First-principles data

According to DD-PBE0 on HSE06 geometries, C on O's site next to La on Hf's site in monoclinic HfO2 [P21/c] (charge +2, spin 1/2, on the O site with 3 Hf at a mean 2.08 Å, about C1 symmetry, nucleus: O with 3 Hf at 2.05 to 2.21 Å and 1 La at 2.44 Å, 2.94 Å from the atom with the most spin) has an isotropic hyperfine interaction with the oxygen-17 nucleus of -8.04 MHz, a ¹⁷O dipolar hyperfine coupling T (A∥ = a_iso + 2T) of -3.25 MHz, a ¹⁷O quadrupole coupling constant of 0.60 MHz and a Voronoi spin population of the atom of 0.028 electrons.